We ran r²SCAN+rVV10 on the reaction Sb(CH3)3(g) → Sb(CH3)2* + CH3* (dissociative adsorption; Sb(CH3)2 goes to the P atom and CH3 to the Ga atom) at two bonded surface atoms (bare Ga and bare P) on clean GaP(110) (1.25 nm² cell) (remark: charges from the smooth valence density) and found that its Bader charge summed over the atoms from the gas phase, transition state is 0.10 e and its combined Bader charge of the gas-phase-derived atoms in the adsorbed product state is 0.00 e.
When the etch step XeF2(g) → F (held as an anion, near the surface but with no covalent bond to it) + F (on 3 Mo) + Xe (near the surface, with no covalent bond to it) (XeF2 breaking its Xe-F bond) on monolayer MoS2, with one top S in 16 missing (1.40 nm² cell) is calculated with r²SCAN+rVV10 (remark: charges from the smooth valence density), the total QTAIM charge of the gas-derived atoms with the reaction products adsorbed is -0.91 e.